Simulation summary

hexagonal copper tantalum sulfide CuTaS₂ [No. 186] by r²SCAN → ħω_p 0.41 eV, rms electron group velocity at EF 2.27 ×10⁵ m/s, interconnect figure of merit ρλ 684 ×10⁻¹⁶ Ω m², plasma frequency along the direction where it is lowest 0.39 eV, largest principal value of ωp 0.46 eV, best-axis ρλ 579 ×10⁻¹⁶ Ω m²
orthorhombic magnesium rhodium germanide MgRhGe₂ [No. 63] by r²SCAN → ħω_p 4.29 eV, rms electron group velocity at EF 5.87 ×10⁵ m/s, interconnect figure of merit ρλ 17.3 ×10⁻¹⁶ Ω m², plasma frequency along the direction where it is lowest 3.73 eV, largest principal value of ωp 4.69 eV, best-axis ρλ 14.3 ×10⁻¹⁶ Ω m²
orthorhombic Y₃SiTe₂ [No. 71] by r2SCAN+rVV10 → ħω_p 3.58 eV, rms electron group velocity at EF 6.45 ×10⁵ m/s, interconnect figure of merit ρλ 25.5 ×10⁻¹⁶ Ω m², plasma frequency along the direction where it is lowest 3.24 eV, largest principal value of ωp 4.02 eV, best-axis ρλ 21.7 ×10⁻¹⁶ Ω m²
tetragonal scandium zirconium sulfide ScZrS [No. 129] by r²SCAN → ħω_p 3.60 eV, rms electron group velocity at EF 3.53 ×10⁵ m/s, interconnect figure of merit ρλ 14.9 ×10⁻¹⁶ Ω m², plasma frequency along the direction where it is lowest 3.52 eV, largest principal value of ωp 3.64 eV, best-axis ρλ 14.3 ×10⁻¹⁶ Ω m²
tetragonal calcium palladium gold antimonide Ca₂Pd₄AuSb₃ [No. 115] by r²SCAN → ħω_p 4.38 eV, rms electron group velocity at EF 5.69 ×10⁵ m/s, interconnect figure of merit ρλ 15.3 ×10⁻¹⁶ Ω m², plasma frequency along the direction where it is lowest 3.33 eV, largest principal value of ωp 4.82 eV, best-axis ρλ 13.0 ×10⁻¹⁶ Ω m²
tetragonal Mg-Rh compound Mg₈Rh [No. 139] by r²SCAN → ħω_p 5.18 eV, rms electron group velocity at EF 8.16 ×10⁵ m/s, interconnect figure of merit ρλ 15.7 ×10⁻¹⁶ Ω m², plasma frequency along the direction where it is lowest 5.11 eV, largest principal value of ωp 5.22 eV, best-axis ρλ 15.5 ×10⁻¹⁶ Ω m²
Sr3Pt2Au [Cmmm] by r²SCAN → ħω_p 4.45 eV, rms electron group velocity at EF 7.55 ×10⁵ m/s, interconnect figure of merit ρλ 20.2 ×10⁻¹⁶ Ω m², plasma frequency along the direction where it is lowest 4.22 eV, largest principal value of ωp 4.59 eV, best-axis ρλ 17.8 ×10⁻¹⁶ Ω m²
orthorhombic Pd-Au-Zn compound Pd₅Au₆Zn [No. 65] by r²SCAN → ħω_p 5.71 eV, rms electron group velocity at EF 7.02 ×10⁵ m/s, interconnect figure of merit ρλ 11.8 ×10⁻¹⁶ Ω m², plasma frequency along the direction where it is lowest 4.97 eV, largest principal value of ωp 6.10 eV, best-axis ρλ 10.6 ×10⁻¹⁶ Ω m²
tetragonal Ti-W-Al compound Ti₄WAl₃ [No. 123] by r²SCAN → ħω_p 2.21 eV, rms electron group velocity at EF 1.89 ×10⁵ m/s, interconnect figure of merit ρλ 20.5 ×10⁻¹⁶ Ω m², plasma frequency along the direction where it is lowest 2.20 eV, largest principal value of ωp 2.25 eV, best-axis ρλ 20.4 ×10⁻¹⁶ Ω m²
monoclinic sodium plutonium bromide NaPu₅Br₁₂ [No. 12] by r2SCAN+rVV10 → ħω_p 0.41 eV, rms electron group velocity at EF 0.59 ×10⁵ m/s, interconnect figure of merit ρλ 184 ×10⁻¹⁶ Ω m², plasma frequency along the direction where it is lowest 0.04 eV, largest principal value of ωp 0.56 eV, best-axis ρλ 107 ×10⁻¹⁶ Ω m²
Fe5Rh6Ge [P2/m] by r²SCAN → ħω_p 3.72 eV, rms electron group velocity at EF 4.91 ×10⁵ m/s, interconnect figure of merit ρλ 21.1 ×10⁻¹⁶ Ω m², plasma frequency along the direction where it is lowest 3.40 eV, largest principal value of ωp 4.10 eV, best-axis ρλ 17.6 ×10⁻¹⁶ Ω m²
monoclinic calcium bismuth phosphide Ca₆Bi₂P [No. 14] by r2SCAN+rVV10 → ħω_p 0.35 eV, rms electron group velocity at EF 1.31 ×10⁵ m/s, interconnect figure of merit ρλ 566 ×10⁻¹⁶ Ω m², plasma frequency along the direction where it is lowest 0.31 eV, largest principal value of ωp 0.38 eV, best-axis ρλ 499 ×10⁻¹⁶ Ω m²
orthorhombic W-Mo-Cr compound W₃Mo₂Cr [No. 65] by r²SCAN → ħω_p 5.49 eV, rms electron group velocity at EF 5.78 ×10⁵ m/s, interconnect figure of merit ρλ 10.3 ×10⁻¹⁶ Ω m², plasma frequency along the direction where it is lowest 5.29 eV, largest principal value of ωp 5.66 eV, best-axis ρλ 9.75 ×10⁻¹⁶ Ω m²
monoclinic Hf-Au-Al compound Hf₃Au₄Al₂ [No. 12] by r²SCAN → ħω_p 4.85 eV, rms electron group velocity at EF 5.66 ×10⁵ m/s, interconnect figure of merit ρλ 12.4 ×10⁻¹⁶ Ω m², plasma frequency along the direction where it is lowest 3.22 eV, largest principal value of ωp 7.01 eV, best-axis ρλ 6.21 ×10⁻¹⁶ Ω m²
PdAgAu [C2/m] by r²SCAN → ħω_p 6.08 eV, rms electron group velocity at EF 8.72 ×10⁵ m/s, interconnect figure of merit ρλ 12.0 ×10⁻¹⁶ Ω m², plasma frequency along the direction where it is lowest 5.22 eV, largest principal value of ωp 6.81 eV, best-axis ρλ 9.11 ×10⁻¹⁶ Ω m²
rhombohedral Sr-Au-Ga-Al compound SrAu₄Ga₂Al [No. 166] by r²SCAN → ħω_p 5.70 eV, rms electron group velocity at EF 9.42 ×10⁵ m/s, interconnect figure of merit ρλ 15.2 ×10⁻¹⁶ Ω m², plasma frequency along the direction where it is lowest 2.61 eV, largest principal value of ωp 6.74 eV, best-axis ρλ 11.3 ×10⁻¹⁶ Ω m²
monoclinic Sc-Ga-Bi compound Sc₈Ga₂Bi [No. 12] by r²SCAN → ħω_p 1.14 eV, rms electron group velocity at EF 1.20 ×10⁵ m/s, interconnect figure of merit ρλ 49.5 ×10⁻¹⁶ Ω m², plasma frequency along the direction where it is lowest 0.93 eV, largest principal value of ωp 1.25 eV, best-axis ρλ 42.2 ×10⁻¹⁶ Ω m²
tetragonal La-Y-Cu-Zn compound LaYCuZn [No. 99] by r²SCAN → ħω_p 3.99 eV, rms electron group velocity at EF 4.52 ×10⁵ m/s, interconnect figure of merit ρλ 15.0 ×10⁻¹⁶ Ω m², plasma frequency along the direction where it is lowest 3.62 eV, largest principal value of ωp 4.16 eV, best-axis ρλ 13.7 ×10⁻¹⁶ Ω m²
rhombohedral Ti-V-In compound Ti₆VIn [No. 166] by r²SCAN → ħω_p 2.07 eV, rms electron group velocity at EF 2.02 ×10⁵ m/s, interconnect figure of merit ρλ 24.9 ×10⁻¹⁶ Ω m², plasma frequency along the direction where it is lowest 2.07 eV, largest principal value of ωp 2.08 eV, best-axis ρλ 23.8 ×10⁻¹⁶ Ω m²
V12Au3Ge [Pmmm] by r²SCAN → ħω_p 1.50 eV, rms electron group velocity at EF 1.19 ×10⁵ m/s, interconnect figure of merit ρλ 29.3 ×10⁻¹⁶ Ω m², plasma frequency along the direction where it is lowest 1.25 eV, largest principal value of ωp 1.64 eV, best-axis ρλ 26.0 ×10⁻¹⁶ Ω m²
orthorhombic Ba-Pt-Sn compound BaPtSn₂ [No. 63] by r²SCAN → ħω_p 3.86 eV, rms electron group velocity at EF 6.45 ×10⁵ m/s, interconnect figure of merit ρλ 22.3 ×10⁻¹⁶ Ω m², plasma frequency along the direction where it is lowest 2.86 eV, largest principal value of ωp 4.40 eV, best-axis ρλ 16.7 ×10⁻¹⁶ Ω m²
tetragonal Eu-Mn-Al compound EuMn₄Al₈ [No. 139] by r²SCAN → ħω_p 3.65 eV, rms electron group velocity at EF 4.03 ×10⁵ m/s, interconnect figure of merit ρλ 17.6 ×10⁻¹⁶ Ω m², plasma frequency along the direction where it is lowest 3.64 eV, largest principal value of ωp 3.65 eV, best-axis ρλ 14.7 ×10⁻¹⁶ Ω m²
rhombohedral Sr-Ca-Ag compound SrCa₈Ag₆ [No. 148] by r²SCAN → ħω_p 3.10 eV, rms electron group velocity at EF 3.54 ×10⁵ m/s, interconnect figure of merit ρλ 20.1 ×10⁻¹⁶ Ω m², plasma frequency along the direction where it is lowest 2.99 eV, largest principal value of ωp 3.31 eV, best-axis ρλ 17.6 ×10⁻¹⁶ Ω m²
orthorhombic La-Mg-Co-Cu compound La₂Mg₄CoCu [No. 38] by r²SCAN → ħω_p 2.25 eV, rms electron group velocity at EF 2.92 ×10⁵ m/s, interconnect figure of merit ρλ 31.0 ×10⁻¹⁶ Ω m², plasma frequency along the direction where it is lowest 1.75 eV, largest principal value of ωp 2.46 eV, best-axis ρλ 25.1 ×10⁻¹⁶ Ω m²
monoclinic Pd₈Si₂P [No. 12] by r²SCAN → ħω_p 4.46 eV, rms electron group velocity at EF 6.15 ×10⁵ m/s, interconnect figure of merit ρλ 16.1 ×10⁻¹⁶ Ω m², plasma frequency along the direction where it is lowest 3.29 eV, largest principal value of ωp 5.41 eV, best-axis ρλ 12.0 ×10⁻¹⁶ Ω m²
orthorhombic Sc-Ni-Ir compound Sc₆NiIr₅ [No. 65] by r²SCAN → ħω_p 3.15 eV, rms electron group velocity at EF 4.43 ×10⁵ m/s, interconnect figure of merit ρλ 23.4 ×10⁻¹⁶ Ω m², plasma frequency along the direction where it is lowest 2.79 eV, largest principal value of ωp 3.44 eV, best-axis ρλ 20.0 ×10⁻¹⁶ Ω m²
tetragonal Ta-Nb-Tc compound Ta₄Nb₄Tc [No. 139] by r²SCAN → ħω_p 5.95 eV, rms electron group velocity at EF 4.67 ×10⁵ m/s, interconnect figure of merit ρλ 7.11 ×10⁻¹⁶ Ω m², plasma frequency along the direction where it is lowest 5.01 eV, largest principal value of ωp 7.48 eV, best-axis ρλ 4.43 ×10⁻¹⁶ Ω m²
MgRh4Zn2Al [P4/mmm] by r²SCAN → ħω_p 6.33 eV, rms electron group velocity at EF 7.45 ×10⁵ m/s, interconnect figure of merit ρλ 9.46 ×10⁻¹⁶ Ω m², plasma frequency along the direction where it is lowest 6.26 eV, largest principal value of ωp 6.37 eV, best-axis ρλ 9.27 ×10⁻¹⁶ Ω m²
orthorhombic molybdenum boride Mo₃B₂ [No. 71] by r²SCAN → ħω_p 4.79 eV, rms electron group velocity at EF 4.57 ×10⁵ m/s, interconnect figure of merit ρλ 10.5 ×10⁻¹⁶ Ω m², plasma frequency along the direction where it is lowest 4.21 eV, largest principal value of ωp 5.35 eV, best-axis ρλ 8.41 ×10⁻¹⁶ Ω m²
monoclinic Ir-Zn compound Ir₃Zn [No. 12] by r²SCAN → ħω_p 5.45 eV, rms electron group velocity at EF 4.82 ×10⁵ m/s, interconnect figure of merit ρλ 9.02 ×10⁻¹⁶ Ω m², plasma frequency along the direction where it is lowest 3.37 eV, largest principal value of ωp 6.93 eV, best-axis ρλ 5.70 ×10⁻¹⁶ Ω m²
orthorhombic Ce-Ir compound Ce₅Ir₄ [No. 62] by r²SCAN → ħω_p 1.24 eV, rms electron group velocity at EF 0.94 ×10⁵ m/s, interconnect figure of merit ρλ 36.1 ×10⁻¹⁶ Ω m², plasma frequency along the direction where it is lowest 1.19 eV, largest principal value of ωp 1.30 eV, best-axis ρλ 34.0 ×10⁻¹⁶ Ω m²
cubic barium nickel arsenide BaNi₃As₃ [No. 223] by r²SCAN → ħω_p 3.77 eV, rms electron group velocity at EF 3.83 ×10⁵ m/s, interconnect figure of merit ρλ 14.8 ×10⁻¹⁶ Ω m²